First-principles data

| crystal | symmetry | system | functional | remark | result |
|---|---|---|---|---|---|
| Li2Mn9O16 | P-4 | - | r²SCAN+U | - | density 4.42 g/cc; decomposition energy ΔEd (compound minus competing phases) 55 meV per atom |
| KRuP | P213 | - | r²SCAN+rVV10 | - | ΔEf -0.1 eV atom⁻¹ |
| iron oxychloride | I4_1md | - | r²SCAN+U | - | maximum local moment m_max 3.80 μ_B; magnetic polarization J 0.00 T; min(E_non-FM) − EFM -104.7 meV per magnetic atom |
| defect chalcopyrite mercury gallium telluride | - | - | HSEsol | - | net spin moment 0.0 μ_B/atom |
| Gd4Pt3Tl4 | P-43m | - | r2SCAN | - | net spin moment 2.9 μ_B/atom |
| Y6FeSb2 | P-62m | - | r2SCAN | - | maximum local moment m_max 2.74 μ_B; absolute spin polarisation at the Fermi level 0.0 % |
| Rb2La3AsS4 | R-3m | - | r²SCAN+rVV10 | - | volume 30 Å3/atom |
| Rb2ZnI4 | P21/m | - | HSE06 | - | computed min. direct gap 4.16 eV |
| LiSrP | P6_3/mmc | - | an optimally tuned hybrid with spin-orbit coupling | - | computed bandgap 2.3 eV |
| LiThZn2Si2 | P-3m1 | - | PBE | metallic, and in good metals electrons carry most of the heat | average sound velocity vm 2.88 km/s; fastest elastic wave speed in any crystal direction 5.29 km/s; minimum sound velocity over all directions 2.09 km/s; Zac (polycrystalline) 30.7 MRayl; amorphous limit of the lattice thermal conductivity at 300 K from the Cahill model 0.75 W/m-K |
| Ba2HfO4 | I4/mmm | - | HSE06 | - | net spin moment 0.0 μ_B/atom |
| MgPd | P4/mmm | - | r2SCAN | - | rigidity modulus 38 GPa; Young's modulus 102 GPa |
| InSBr | P21/c | - | r2SCAN | - | density 4.38 g/cc; decomposition energy ΔEd (compound minus competing phases) -1 meV per atom; E_coh per atom 3.11 eV atom⁻¹ |
| Li2Ni2TeO6 | C2 | - | r²SCAN+U | - | computed bandgap 3.2 eV |
| NaMgBO3 | C2/c | - | HSE06 | - | computed min. direct gap 5.54 eV; density 2.94 g/cc; decomposition energy ΔEd (compound minus competing phases) 3 meV per atom |
| CdScCrO4 | P-4m2 | - | r2SCAN | - | computed bandgap 2.2 eV |
| MgPdF6 | R-3 | - | HSE06 | - | computed min. direct gap 4.27 eV |
| sodium tetrachloroferrate | P2_1/c | - | r²SCAN+U+rVV10 | - | maximum local moment m_max 4.01 μ_B; magnetic polarization J 0.00 T; min(E_non-FM) − EFM -75 meV per magnetic atom |
| TiRe2O6 | C2/m | - | r2SCAN | - | maximum local moment m_max 0.48 μ_B; magnetic polarization J 0.00 T; min(E_non-FM) − EFM -75 meV per magnetic atom |
| Mn2GeO6 | P2_1/c | - | r2SCAN | - | maximum local moment m_max 2.41 μ_B; magnetic polarization J 0.00 T; min(E_non-FM) − EFM -44.9 meV per magnetic atom |
| CdMn4O5 | I-4 | - | r²SCAN+U | - | computed bandgap 0.4 eV |
| Te4I2Br2 | Cm | - | r²SCAN+rVV10 | - | density 5.15 g/cc; E_coh per atom 2.10 eV atom⁻¹ |
| VICl | P2_13 | - | r²SCAN+U+rVV10 | - | ΔEf -1.0 eV atom⁻¹ |
| Ac2MnFeO6 | I4/m | - | r²SCAN+U | - | density 8.66 g/cc; decomposition energy ΔEd (compound minus competing phases) 24 meV per atom |
| TiVBe3 | P4/mmm | - | r2SCAN | - | volume 11 Å3/atom |
| double perovskite NaCa2IO6 | - | - | PBE | - | net spin moment 0.0 μ_B/atom |
| Ag3Au3Sb2S6 | P1 | gap: HSE06, wavelength: 589, thickness: 500 | r²SCAN+rVV10 with independent particles and HSE06's gap, at long wavelengths | - | index of refraction n(λ → ∞) at the independent-particle level 3.04; independent-particle birefringence Δn in the long-wavelength limit 0.122 |
| lutetium hydroxide | Pm | - | HSE06 | - | computed bandgap 6.0 eV |
| Sr2MgP2 | Ibam | - | HSE06 | - | computed bandgap 2.0 eV |
| SnIrS | P21/c | - | HSE06 | - | computed min. direct gap 1.48 eV |
| Cs3BiBr6 | R-3c | - | PBE | - | net spin moment 0.0 μ_B/atom |
| pyrochlore TlTaO3 | - | - | PET-MAD corrected by r²SCAN, by classical dynamics at 300 K | - | linear expansion coefficient α at 300 K from MD with a DFT-corrected force field 8.4 ppm/K |